crystal  theory  E_seg (bulk → site) [eV]  electron Schottky barrier shift ΔφBn [eV]
B_Si at the a-Ti0.50Si0.50/Si contact (sample 26, plane 2, site 2, neighbours: 1 Ti, 4 Si)  HSE06 + SOC  -1.09  0.150
P_Si at the a-Ti0.50Si0.50/Si contact (sample 26, plane 2, site 2, neighbours: 1 Ti, 4 Si)  HSE06 (VASP, unrelaxed)  -0.31  -0.201